- PdPtAgSn [F-43m]: r²SCAN shear modulus 20.9 GPa, Young's modulus 60.0 GPa, Poisson ratio 0.44, density 13 g/cm³, hydrostatic bulk modulus 159 GPa, universal anisotropy index 52
- Ag2SnGeBr6 [R3]: r2SCAN + spin-orbit coupling valence spin splitting 34 meV, valence spin splitting coefficient α 0.43 eV Å, conduction spin splitting 46 meV